With r²SCAN+rVV10, we obtain for W3RhP2 in Pmmn a net magnetization of 0.00 μB/atom.
With r2SCAN, we obtain for Ga<sub>2</sub>GeMgO<sub>6</sub> in P2/c a net magnetization of 0.00 μB/atom.
With r²SCAN+rVV10, we obtain for B<sub>3</sub>S<sub>6</sub>Sc in P-6 a net magnetization of 0.00 μB/atom.
Calculations on Mo<sub>2</sub>O<sub>5</sub>Si in R32 with HSE06 yield a net magnetization of 0.00 μB/atom.
Calculations on Al<sub>2</sub>InMn in P4/nmm with r2SCAN (remark: the magnetic order is undecided) yield a net magnetization of 0.00 μB/atom.
With r2SCAN, we obtain for IrMnSi in Pnma a net magnetization of 0.00 μB/atom.
With r²SCAN+rVV10, we obtain for Fe<sub>4</sub>S<sub>2</sub>Se<sub>3</sub>Sn in P-1 a net magnetization of 0.00 μB/atom.
Calculations on Li5In2VS8 in P-42m with HSE06 yield a net magnetization of 0.00 μB/atom.
Calculations on BeSO4 in I-4 with r²SCAN+rVV10 yield a net magnetization of 0.00 μB/atom.
With r²SCAN+rVV10, we obtain for Ni<sub>2</sub>S<sub>2</sub>Te in Pmma a net magnetization of 0.04 μB/atom.
With r2SCAN, we obtain for AlLa<sub>3</sub>O<sub>9</sub>Sc<sub>2</sub> in P-3c1 a net magnetization of 0.00 μB/atom.
Calculations on Fe2CoNi in P4/mmm with r2SCAN yield a net magnetization of 2.17 μB/atom.
Calculations on Li<sub>2</sub>V<sub>2</sub>P<sub>6</sub>O<sub>18</sub>·14H<sub>2</sub>O in P1 with r²SCAN+U (remark: the magnetic order is undecided) yield a net magnetization of 0.04 μB/atom.
With r2SCAN, we obtain for IrLaO<sub>5</sub>Y in C2/m a net magnetization of 0.12 μB/atom.
Calculations on Mg2Ti(CN2)N2 in P2/c with r²SCAN+rVV10 yield a net magnetization of 0.00 μB/atom.
Calculations on GePtY in Pnma with r2SCAN yield a net magnetization of 0.00 μB/atom.
Calculations on HgNi<sub>5</sub>O<sub>6</sub> in R-3m with r²SCAN+U yield a net magnetization of 0.00 μB/atom.
With r²SCANh, we obtain for B<sub>2</sub>CuFeO<sub>6</sub> in R-3 a net magnetization of 0.30 μB/atom.
With r2SCAN, we obtain for MgO in Pa-3 a net magnetization of 0.00 μB/atom.
With r2SCAN, we obtain for BaCoTe3 in Pbcm a net magnetization of 0.00 μB/atom.
Calculations on KFe3O5 in R3 with r²SCAN+U yield a net magnetization of 0.00 μB/atom.
With HSE06, we obtain for GeHf<sub>4</sub>O<sub>16</sub>Zr<sub>3</sub> in P-42m a net magnetization of 0.00 μB/atom.
With r²SCAN+rVV10, we obtain for CuS<sub>2</sub>Ti in P2<sub>1</sub>/m a net magnetization of 0.00 μB/atom.
Calculations on CaF<sub>2</sub>H<sub>6</sub>Sr<sub>3</sub> in F-43m with HSEsol yield a net magnetization of 0.00 μB/atom.